Q: What does r2SCAN give for In9Au2Ca3 (Immm)?
A: The plasma frequency is 3.98 eV, the r.m.s. Fermi speed is 7.30 ×10⁵ m/s, the ρ·λ is 24.0 ×10⁻¹⁶ Ω m², the min. plasma freq. is 3.57 eV, the maximum plasma energy ħω_p is 4.47 eV and the figure of merit ρλ along the optimal transport axis is 19.5 ×10⁻¹⁶ Ω m².

Task: estimate the r2SCAN result for half-Heusler NiTiSb.
Answer: ε″ (interband, 0.5 eV) 38, ε″ (interband, 0.75 eV) 12, ε″ (interband, 1 eV) 5.4, ε″ (interband, 1.25 eV) 4.0, ε″ (interband, 1.5 eV) 5.8 and ε″ (interband, 2 eV) 11